First-principles data

Compound	System	Method	Remark	Result
HNMe2 adsorbed on amorphous SiO2 with 2.1 OSiMe3 and 2.1 OH per nm²	coverage 0.69 per nm², intact	ωB97M-V//r²SCAN+rVV10	not checked against measurements; distant slab atoms move, so it may depend on the cell's size; one small patch, and a learned potential made the glass; the surface is metastable, as it has a lower form	adsorption energy (negative if bound) -0.88 eV
baddeleyite-type HfO2	phosphorus-on-oxygen substitution, charge 0, spin 1/2, on the O site with 3 Hf at a mean 2.08 Å, about C1 symmetry, nucleus: O with 3 Hf at 2.06 to 2.17 Å, 2.59 Å from the atom with the most spin	DD-PBE0 on HSE06 geometries	this charge is never the stable one	isotropic ¹⁷O hyperfine coupling a -13.3 MHz; axial ¹⁷O hyperfine coupling b (A∥ = a + 2b) -5.85 MHz; net spin on the atom (in its Voronoi cell) 0.036 electrons
F⁺ fragment ion production via e⁻ + SiHF3 → SiHF2 + F⁺ + 2e⁻ in the gas phase	-	CCSD(T)//ωB97X-D3(BJ)	not checked against measurements	thermochemical threshold energy at 0 K 24.39 eV
a single Mo adatom on Cu(110) under 3% of biaxial compression	-	transition-state theory on r²SCAN+rVV10	not checked against measurements; the adatom is metastable, as it's lower once it enters or rearranges the surface; the adatom is partly embedded, or the surface buckles under it; the prefactor is assumed, and may be tenfold off	rate per path of exchange with a surface atom (25 °C) 6.1e+09 s⁻¹; rate per path of exchange with a surface atom (100 °C) 2.5e+10 s⁻¹; rate per path of exchange with a surface atom (250 °C) 1.3e+11 s⁻¹; rate per path of exchange with a surface atom (400 °C) 3.3e+11 s⁻¹